First-principles data

Crystal, Symmetry, Functional, Remark, Formation energy [eV per atom]
monoclinic HfTi₃Si₄, P2₁/m, PBE, -, -0.8
rhombohedral Fe₃Mn, R-3m, MACE-MPA-0 (machine-learned potential), -, 0.1
monoclinic GaAlP₂, Cm, PBE, doubtful: it includes the strain energy of another functional's geometry, -0.5
rhombohedral MgCdSnGeO₆, R3, SevenNet-l3i5 (machine-learned potential), -, -1.7
Ru2PtNi9, P4/mmm, r²SCAN, doubtful: it includes the strain energy of another functional's geometry, 0.0
trigonal Hf₂ZrVTe₈, P-3m1, MACE-MPA-0 (machine-learned potential), doubtful: it includes the strain energy of another functional's geometry, -0.7
monoclinic GeC₃O₈, C2, SevenNet-l3i5+D3(BJ) (machine-learned potential), -, -1.0
trigonal Ti₃Mo₃C₂O₄, P-3m1, r²SCAN, -, -1.1